Calculated properties

Compound & Symmetry & System & Method & Remark & Result & expt. \\
\hline
Al4GeO8 & C2/m & - & PBE & - & formation energy -2.70 eV per atom & - \\
Al$_2$AsSb & P$\bar{4}$m2 & - & mBJ & - & computed widest gap near the Fermi level 1.383 eV; computed gap between filled and empty levels 1.383 eV & - \\
rutile-type zinc fluoride & - & zinc-site gold ($\mathrm{Au_{Zn}}$), 1 of 8 replaced & r²SCAN & - & computed widest gap near the Fermi level 1.091 eV; computed gap between filled and empty levels 1.091 eV & undoped ZnF2 (P42/mnm): band gap 7.0 eV \\
Ta5Ge3 & Fmmm & neutral Ge vacancy (9-fold site), 32-atom cell, Ta-rich & PBE & - & formation energy 0.69 eV & - \\
MnRuO$_4$ & Cmmm & - & PBE & doubtful & lattice constant a 6.341 Å; lattice constant b 6.411 Å; lattice constant c 2.982 Å; density 6.027 g/cm³; mean distance to the nearest neighbour 1.922 Å; shortest distance between two atoms 1.909 Å & - \\
InGaAl2O6 & R3 & neutral Al interstitial, 40-atom cell, from the pure elements & SevenNet-0 (machine-learned potential) & - & formation energy 1.78 eV & - \\
TaS2 & - & neutral S vacancy in a sheet, 36-atom cell & r²SCAN & doubtful & work function 5.07 eV & - \\
tetragonal strontium magnesium tungstate & - & neutral vacant magnesium site ($\mathrm{Va_{Mg}}$), 40-atom host supercell & LDA & doubtful: the moment doesn't fit the electron count, so bands are partly filled on this k-mesh & net spin moment of the cell 0.807 μB; largest spin moment on one atom 0.127 μB & - \\
InGa$_2$N$_3$ & R3 & nitrogen-site arsenic ($\mathrm{As_{N}}$) (site 1 of 4), 1 of 12 replaced & optB88-vdW & - & computed widest gap near the Fermi level 0.621 eV; computed gap between filled and empty levels 0.621 eV & - \\
CoS2 & Pa-3 & (001) surface, 5.4 Å film & PBE & doubtful: it includes the strain energy of another functional's geometry & surface energy 0.58 J/m² & - \\
Ta2NbC3 & P-3m1 & - & r²SCAN & - & formation energy -0.73 eV per atom & - \\
LiZnN & - & (110) film, about 10 Å thick, with In for the outermost Li & PBE & - & mean distance to the nearest neighbour 2.097 Å; height between the outermost atoms 11.11 Å; distance from a replaced site to the nearest atom of the rest of the film 2.489 Å & - \\
SrBaSi$_4$ & P2/m & - & r²SCAN & - & density of states within about 0.4 eV of the Fermi level 0.251 states/eV per atom & - \\
BiAg$_2$Li$_4$Sb & P$\bar{4}$m2 & - & PBEsol & - & volume 18.3 Å³ per atom & - \\
rock-salt magnesium oxide(001) & - & d$_{slab}$ = 12.6 Å & PBE+D2 & - & electron affinity 1.54 eV & MgO (Fm-3m): electron affinity 1.2 eV \\
AlCu & P4/mmm & neutral Cu-on-Al antisite, 32-atom cell, Cu-rich & PBEsol & - & formation energy -0.69 eV & - \\